1. a free-standing (111) film of 3 cation layers cut from polar orthorhombic (Pca21) ZrO2, polar axis c, bare: r2SCAN+rVV10 (remark: not checked against measurements) polar displacement in the film's middle as a share of the bulk's (along the bulk's direction) 68 %, polar displacement of the cations relative to the anions in the film's middle (in-plane magnitude) 0.205 Å, polar displacement of the cations relative to the anions in the film's middle (toward the positive face) 0.053 Å
2. freestanding (001)-oriented HfO2 thin film 6 cation layers thick, cut from the ferroelectric orthorhombic Pca2_1 phase, polar axis along c, 2 H2O adsorbed on each surface and 1 H⁺ transferred from the positive to the negative surface per 26 Å² cell: r2SCAN+rVV10 (remark: not checked against measurements) polar displacement in the film's middle as a share of the bulk's (along the bulk's direction) 108 %, polar displacement of the cations relative to the anions in the film's middle (in-plane magnitude) 0.004 Å, polar displacement of the cations relative to the anions in the film's middle (toward the positive face) 0.310 Å